Computed values

Within r²SCAN+rVV10 on rescaled rev-vdW-DF2 geometries, Cl out-diffusion at Al-terminated RuAl(100) (from the preferred subsurface site in the top 2.15 Å to the preferred adsorption site, at 1.4 Cl atoms per nm²) (remark: not checked against measurements; a host atom moved far off its site; a lower route may have been missed; the saddle leads to a state with a displaced host atom) is found to have an overall classical barrier height (ZPE excluded) of 1.10 eV. The reaction Al-O + NH3 → Al-NH2 + H-O of one molecule with one Al-O bond in a-HfAl2O5 (at one 1.79 Å bond picked as typical, with the attacked Al bonded to 4 O, and the leaving O to 1 Al and 2 Hf at angles of 120° and 128° to the bond, in the product) was studied in r²SCAN+rVV10 (remark: a learned potential made the glass; other bonds change too; the attacked bond doesn't fully break), where its Bader charge on the attacked Al atom equals 2.50 e, its net atomic charge of the leaving O from Bader analysis equals -1.42 e, its Bader charge q of the N from the incoming molecule equals -1.53 e and its atoms-in-molecules (AIM) net charge of the transferred hydrogen equals 0.63 e. Within r²SCAN-D4//ωB97X-D3(BJ), gaseous InCl2(NHtBu) (name: (tert-butylamido)dichloroindium) (remark: not checked against measurements; the ion is at best metastable) is found to have an adiabatic IP of 8.11 eV. Within r²SCAN+rVV10, N2H4 adsorbed on α-cristobalite SiO2(101) with 4.9 single silanols per nm² (coverage 0.61 per nm², intact) is found to have a net Bader charge of the adsorbate of 0.12 e and a VL shift upon adsorption of -0.65 eV. An unsupported Ø 0.86 nm nanowire with [111] axial orientation, made of cubic W (tungsten) (#229) (periodic cell of 10 atoms, current parallel to the wire, at 300 K) was studied in RPBE on rescaled r²SCAN geometries (remark: not checked against measurements), where its G_ball equals 10.7 G₀, its ballistic conductance normalised to cross-sectional area equals 1.41 ×10¹⁵ S/m², its ballistic conductance per unit area normalised by its bulk value equals 1.63 and its σ/σ_bulk in the constant relaxation time approximation with τ = τ_bulk equals 0.906. Interstitial Ti in β-Si3N4 (P63/m) (charge +1, spin 3/2, about S6 symmetry, nucleus: Ti with 6 N at 2.43 Å, part of the defect and with the most spin) was studied in r²SCAN on HSE06 geometries (remark: transition-metal guests' couplings missed their lab check; much of the isotropic part may be the PAW potential's error; the orbital term is left out, and may be large; in a test radical the isotropic part was over 25% off the all-electron value), where its ⁴⁷Ti isotropic hyperfine coupling constant equals -17.5 MHz. the Ir(111)/bcc Ta(110) CSL heterointerface containing S (solute coverage 1 atom per 0.77 nm², 6:5 coincidence cell, 19.5° rotation, Ta strained 0.8% and -1.3%) was studied in DFT (r2SCAN) (remark: not checked against measurements; an idealized interface, with no sites tried inside the Ta; the conductor would break within itself first), where its solute free-surface segregation energy, Ir fracture surface vs bulk Ir substitutional site (negative if favourable) equals -5.02 eV. An O atom (bonded to 4 Zn at 1.92 to 2.03 Å) in amorphous phase of In-Ga-Zn-O with 1:1:4 cation stoichiometry (undefected host, quenched structure no. 4) was studied in LAK on r²SCAN geometries (remark: such values missed their lab check; a learned potential made the glass), where its ¹⁷O quadrupolar coupling constant C_Q equals 1.53 MHz. wurtzite GaN with 37.5% Sc on the cation sublattice (0 GPa, one Ga30Sc18N48 quasirandom supercell, spatially uniform +P to −P switching through P6_3/mmc) was studied in HSE06 on r²SCAN+rVV10 geometries, where its theoretical energy gap (at the transition state) equals 2.8 eV. Within rev-vdW-DF2, TaI3 surface species on an Al3Ta(110) slab with aluminum termination (remark: this method missed its lab check) is found to have a ΔE_ads (negative for stable adsorption) of -4.72 eV and an E_f [reference phases: Ta(s), HI(g), H2(g)] of -4.30 eV. An O atom (bonded to 1 In and 2 Zn; 3.30 Å from the defect) at interstitial H (charge -1; as H on metal; nearest metals In at 1.9 Å, Zn at 1.9 Å, In at 2.3 Å, Ga at 3.1 Å and In at 3.3 Å) in underdense amorphous InGaZnO4 of density 4.75 g/cm³ was studied in HSE06 on r²SCAN geometries (remark: such values missed their lab check; a learned potential made the glass; usually not the lowest form at this charge; includes a lasting rearrangement of the glass), where its ¹⁷O quadrupolar coupling constant C_Q equals 4.98 MHz. the aqueous equilibrium [Co(H2O)6]²⁺ + P2O7⁴⁻ ⇌ [Co(P2O7)(H2O)4]²⁻ + 2 H2O (ligand, in any protonation state: pyrophosphate) was studied in ωB97M-V/SMD//B3LYP-D4 with 12 explicit outer waters (remark: this method missed its lab check; the method's mean absolute error on like measurements is 1.8 log units), where its binding constant expressed as log10 K at 25 °C equals 14.0 and its standard Gibbs energy of reaction (ΔrG°) at 25 °C equals -80.1 kJ mol⁻¹.